First-principles data

We ran DFT-HSE06 on CaAuLi (Imm2) (pressure: 1.5 GPa) and found that its minimum optical phonon frequency ω_min at the Γ point (imaginary modes negative) is 55.67 cm⁻¹.

When SnSi5C6 (Pmm2) is calculated with HISS, the minimum optical phonon frequency ω_min at the Γ point (imaginary modes negative) is 150.4 cm⁻¹.